Computed values

Formula & System & Method & Remark & Bond length O-Ga [Å] & Bond length O-Si (to the adsorbate) [Å] \\
\hline
a-InGaZnO4 functionalized with OH at 6.9 groups/nm² & surface O atom (bonded to Ga, and to Si of the adsorbate; 1.0 Å below the adsorbate-free surface's top heavy atom) beside reacted SiCl4 (split into Cl3Si (on O) and Cl (on Ga)), surface coverage 0.86 nm⁻² & r²SCAN+rVV10 & one small patch, and a learned potential made the glass; the surface is metastable, as it has a lower form; other products may be lower & 1.90 & 1.58 \\